DFT results

Rh2Si (space group Pnma), Cl on Rh's site, the 4c Rh site whose nearest neighbor is Si at 2.39 Å by RPBE (remark: not checked against measurements) => formation energy relative to the most stable Cl site in the extreme Rh-rich limit, where a native defect has zero formation energy 2.49 eV, formation energy relative to the most stable Cl site in the extreme Si-rich limit, where a native defect has zero formation energy 0.53 eV, ΔE_f relative to the most stable Cl site (midpoint chemical potentials) 0.54 eV
cyclo[CH(SiI)CHCHCHCH]/δ-Ni2Si(100), Ni-terminated (axes b < a < c) by rev-vdW-DF2 => shortest I-Ni distance (adsorbate I, surface Ni) 2.57 Å, shortest Si-Ni distance (adsorbate Si, surface Ni) 2.25 Å, minimum Si-Si bond length between adsorbate and surface 2.78 Å, shortest C-Ni distance (adsorbate C, surface Ni) 2.07 Å, length of the I–Si bond in the adsorbed state 2.69 Å, length of the Si–C bond in the adsorbed state 1.96 Å
amorphous HfO2 with 6.7 OH/nm², reaction [C6H6N]* + Hf(MeCp)2Me2 → Me* + [C6H6N]Hf(MeCp)2Me (Hf(MeCp)2Me2 = dimethylbis(methylcyclopentadienyl)hafnium) at a full inhibitor layer of aniline (bound by aniline + OH* → C6H6N* + H2O; 4.2 per nm²), less one molecule per cell,, 1.19 nm² slab cell, gas phase at 10 Pa by transition-state theory on rev-vdW-DF2//r2SCAN+rVV10 (remark: not checked against measurements; from a constrained structure, not a true saddle; one patch of a glass that a learned potential made; with estimated vibrations) => k_B T² d ln k/dT for the reaction from the adsorbed state at 250 °C 1.85 eV, log10(k/s⁻¹) from the adsorbed state at 250 °C -6.6, log10 k_r (reverse reaction, k_r in s⁻¹) at 250 °C -2.3, log10 of the reaction probability per surface collision at 250 °C -19.1
Ru(0001)-(2×2) with 0.25 ML of O in hcp sites, O atom (bonded to C, and to Ru of the surface) of intact adsorbed COS, adsorption density 0.99 nm⁻² by r2SCAN on r2SCAN+rVV10 geometries (remark: partly dissociated, with a bond stretched by over 18%; at best metastable, as a reacted form is lower) => atoms-in-molecules (AIM) charge on O in the ground state -1.10 e, O Bader charge (core-hole state, incl. hole charge) -0.73 e, screening electrons gained by the adsorbate with the core hole (Bader count, which overstates charge transfer) 0.81
bare Mo(110), recoil ejection of Mo from the surface, kick along the outward normal to the Mo atom, which has 10 Mo-Mo bonds to the surface and is outermost, 0.84 nm² cell at 0 K by DFT (r2SCAN) => mean length of its Mo-Mo bonds to the surface (before the kick) 2.85 Å, q_Bader of the kicked Mo (before the kick) -0.06 e, mean Bader charge on the bonded Mo neighbors before the kick -0.01 e
H interstitial near the amorphous Al2O3/amorphous InGaZn4O7 interface, depth of 3.9 Å in amorphous Al2O3 from interface 1, 1 O neighbor(s) in charge state +1, 2 Al neighbor(s) in charge state -1 by hybrid DFT (HSE06) (remark: one site in one model; one charge is only metastable; this method missed its lab check) => ε(+1/-1) − E_VBM, a-Al2O3 3.73 eV, CTL (+1/-1) depth below the a-Al2O3 CBM 1.70 eV
clean C54-TiSi2(001), C atom (bonded to 3 H and C) of intact adsorbed EtOH, adsorption density 0.64 nm⁻² by r2SCAN on r2SCAN+rVV10 geometries (remark: the thin slab distorts; the surface is metastable, as it has a lower form; the hole is probably overscreened in this small cell) => C Bader charge (core-hole state, incl. hole charge) -1.14 e, screening electrons gained by the adsorbate with the core hole (Bader count, which overstates charge transfer) 0.40
SF4 on the bare iridium (111) surface, molecular adsorbate, areal density 0.98 nm⁻² by r2SCAN+rVV10 (remark: at best metastable, as a reacted form is lower in r2SCAN+rVV10) => substrate deformation energy E_def,sub 0.27 eV, adsorbate strain energy (distortion/interaction analysis) 0.07 eV, interaction term of the adsorption energy, with adsorbate and surface in their deformed geometries -1.27 eV, nonlocal dispersion contribution to the adsorption energy -0.39 eV, change in zero-point vibrational energy on adsorption 0.03 eV, highest harmonic ν̃ of the adsorbate 804 cm⁻¹
amorphous InGaZnO4 (cooled at 270 K/ps), Zn atom (bonded to 3 O; 2.72 Å from the defect) at interstitial H (charge +1; as a hydroxyl; nearest metals Ga at 2.3 Å, Zn at 2.5 Å, Zn at 2.7 Å, In at 2.8 Å and In at 3.5 Å) by HSE06 on r2SCAN geometries (remark: such values missed their lab check; a learned potential made the glass; includes a lasting rearrangement of the glass) => C_Q(⁶⁷Zn) 49.5 MHz
Ge(110) with H termination away from the reaction site, reaction SiH3* + H* → SiH2* + H2(g) (elimination from an adsorbed fragment; the group's H leaves with the other site's H) at two bonded surface atoms (Ge-SiH3 and Ge-H), slab model with a 1.36 nm² lateral cell by transition-state theory on r2SCAN+rVV10 (remark: not checked against measurements) => log10 of the rate coefficient for crossing the barrier, in s⁻¹, at 300 °C -6.2, log10 of the rate coefficient for crossing the barrier, in s⁻¹, at 400 °C -3.4, log10 of the rate coefficient for crossing the barrier, in s⁻¹, at 500 °C -1.3
beta-Si3N4, B(i) defect, +1 charge state, 1 × 10²⁰ defects per cm³, excluding scattering by free carriers, isotropic average by HSE06 (partly with r2SCAN force constants) + T-matrix and Boltzmann transport (remark: the same calculation in r2SCAN missed its lab check on dopants that give free carriers; the defect's scattering is probably a little low; this method makes the pure crystal's conductivity far too high) => lattice contribution to the thermal conductivity at 200 K 162 W/(m K), lattice contribution to the thermal conductivity at 400 K 83.4 W/(m K), lattice contribution to the thermal conductivity at 600 K 57.6 W/(m K)
3R-MoS2 (space group R3m), interstitial O, with the pure elements as reservoirs by hybrid DFT (HSE06) (remark: a lower state may be missing; not checked against measurements) => formation energy with the Fermi level at midgap 0.06 eV, energetically most favorable charge state, Fermi level halfway between VBM and CBM 0.00 e, E_f(q = 0, E_F = E_VBM) 0.06 eV
amorphous In-Ga-Zn oxide (In:Ga:Zn = 2:1:3), Zn atom (bonded to 4 O and 1 H; to 4 O without the defect; 2.12 Å from the defect) at interstitial H (charge -1; as H on metal; nearest metals Zn at 1.6 Å, Zn at 1.9 Å, Zn at 2.1 Å, Zn at 2.3 Å and Zn at 3.0 Å) by LAK on r2SCAN geometries (remark: such values missed their lab check; a learned potential made the glass; usually not the lowest form at this charge) => C_Q(⁶⁷Zn) 32.8 MHz
hydroxylated α-cristobalite SiO2(101) with 4.9 single silanols per nm², reaction O-WF5* + H2O2 → O-WF4(OOH)* + HF (co-reactant's ligand exchange; following O-H* + WF6 → O-WF5* + HF; the grafted W is bonded to one O of the surface), slab model with a 1.63 nm² lateral cell by transition-state theory on r2SCAN+rVV10 (remark: this method missed its lab check on barriers; a lower path may exist; the products lie above the transition state) => log₁₀ of the first-order rate constant for reaction from the adsorbed state, in s⁻¹, at 300 °C 4.4, log₁₀ of the first-order rate constant for reaction from the adsorbed state, in s⁻¹, at 400 °C 5.3
OH-terminated β-Ga2O3(010) with 5.8 terminal and 5.8 bridging hydroxyls per nm², surface O atom (bonded to 4 Ga; 3.3 Å below the surface's top heavy atom; one of 4 alike) by r2SCAN ΔSCF on r2SCAN+rVV10 geometries (remark: its lab check passed, but had no case like this) => E_B(O 1s) (E_vac = 0, calibrated to one experimental line) 535.92 eV, O 1s BE shift from the substrate signal 0.18 eV, initial-state term of ΔE_B(O 1s) relative to the substrate line 0.29 eV, screening component of the substrate-referenced oxygen 1s binding-energy shift -0.11 eV
aqueous In-N scission with HF as the etching species (In(OH)F(H2O)-NHIn(OH)2(H2O) cluster for InN), 3 additional explicit H₂O, etchant at 1 mol L⁻¹, path starting with binding of the new group at the metal center by ωB97M-V/C-PCM//B3LYP-D4 (remark: this method missed its lab check; the change with temperature is unreliable; the metal has fewer neighbors than in many solids, so may react far more easily than its film; the metal may hold too few waters; ωB97M-V's barriers on metals are below measured ones; forms with a further bridge, which can be much lower, were left out) => log10 of the per-bond transition state theory rate in s⁻¹ at 80 °C in 1 M etchant 4.5
AlMe3 adsorbed on AlN(10-10), with one NH2 on each top Al and one H on each top N, coverage 1.08 per nm², intact by ωB97M-V//r2SCAN+rVV10 (remark: not checked against measurements) => energy of adsorption from one-half of an isolated hexamethyldialuminum molecule -0.97 eV
the gas-phase dissociative electron attachment e⁻ + Cr(acac) → Cr⁻ + acac, acac: acetylacetonato by B2GP-PLYP-D3(BJ)//ωB97X-D3(BJ) (remark: not checked against measurements) => thermochemical onset at 0 K 3.15 eV
near-interfacial O-site N in a heterostructure of amorphous Al2O3 on bixbyite-phase In2O3(001), in bixbyite In2O3, 7.2 Å from interface 1 by HISS (remark: one site in one model; the same calculation in HSE06 missed its lab check) => +2/0 ionization level above the VBM of bixbyite In2O3 2.07 eV, 0/-1 ionization level above the VBM of bixbyite In2O3 2.54 eV
gaseous Mo(allyl)2⁺, quartet, cation of: bis(allyl)molybdenum by ωB97M-V//ωB97X-D3(BJ) => electronic energy of the S = 1/2 state relative to the S = 3/2 state 0.19 eV
amorphous In2O3, O atom (bonded to 3 In; to 4 In without the defect; 3.98 Å from the defect) at an O vacancy (charge +2; the missing O was bonded to 3 In; nearest metals In at 2.1 Å, In at 2.5 Å, In at 3.3 Å, In at 3.4 Å and In at 3.5 Å) by DFT (r2SCAN) (remark: such values missed their lab check; a learned potential made the glass; includes a lasting rearrangement of the glass; the sign means little, as η is near 1) => ¹⁷O quadrupolar coupling constant C_Q 2.73 MHz, asymmetry parameter η of the electric field gradient tensor 0.96
amorphous TiO2 with 4.1 OH/nm², HfI4 adsorbed, 1.46 nm² of surface per supercell by transition-state theory on optB88-vdW//r2SCAN+rVV10 (remark: not checked against measurements; one patch of a glass that a learned potential made) => Arrhenius E_des for intact molecular desorption at 250 °C 1.98 eV, log10 of the first-order rate constant for molecular desorption in s⁻¹ at 150 °C -5.0, log10 of the first-order rate constant for molecular desorption in s⁻¹ at 250 °C -0.5, log10 of the first-order rate constant for molecular desorption in s⁻¹ at 350 °C 2.6, log10 of the first-order rate constant for molecular desorption in s⁻¹ at 450 °C 4.8
O-site vacancy in amorphous quaternary In–Ga–Zn–O, In:Ga:Zn = 1:1:4, average of 3 sites, O surrounded by 1 Ga + 2 Zn, Fermi level set to the CBM, referenced to ½O2 by hybrid DFT (HSE06) (remark: a learned potential made the glass; not checked against measurements; some of its traps are shallow in r2SCAN, and may ionise in a larger cell) => E_form, charge state 0 3.77 eV
adsorbate-free Rh (111) facet, surface Rh atom (bonded to 9 Rh, and to C and Ga of the adsorbate; 0.2 Å above the adsorbate-free surface's top heavy atom) beside reacted GaEt3 (split into C2H5Ga (on Rh) and 2 × C2H5 (on Rh)), adsorption density 1.01 nm⁻² by PBEsol ΔSCF on r2SCAN+rVV10 geometries (remark: its lab check passed, but had no case like this; other products may be lower) => Rh 3d5/2 BE (vs. E_F, one-point calibration to experiment) 307.08 eV, Rh 3d5/2 BE shift from the substrate signal -0.14 eV